Simulation summary

Within LAK on r²SCAN geometries, an O atom (bonded to 2 Ga and 2 Zn; 2.67 Å from the defect) at interstitial H (charge -1; as a hydroxyl; nearest metals Ga at 2.4 Å, Ga at 2.6 Å, Zn at 2.9 Å, In at 2.9 Å and Zn at 3.0 Å) in non-crystalline InGaZnO₄ (remark: such values missed their lab check; a learned potential made the glass; it may ionize in a larger cell; metals trap two of the electrons, and in HSE06 such forms are almost never as stable as charge +1; includes a lasting rearrangement of the glass) is found to have an electric quadrupole coupling constant C_Q of the O-17 nucleus of -3.13 MHz.